Simulation summary

Crystal & Symmetry & Theory & Calculated VBM–CBM gap [eV] \\
\hline
K2SnSi3As6 & C2/c & r²SCAN & 0.8 \\